InGaZnO₄ with an amorphous structure, In atom (with a share of the trapped electrons; neighbours O at 2.09, 2.12 and 2.19 Å; nearest metal Zn at 2.65 Å; 1.49 Å from the defect) at an O vacancy (charge 0; the missing O was bonded to 1 In and 3 Zn; nearest metals In at 1.5 Å, Zn at 2.0 Å, Zn at 2.1 Å, Zn at 2.2 Å and Ga at 3.9 Å)
functional: r2SCAN ΔSCF
remark: not checked against measurements; a learned potential made the glass
core-level In 3d binding-energy shift (relative to its element's mean in the defect-free film): -0.27 eV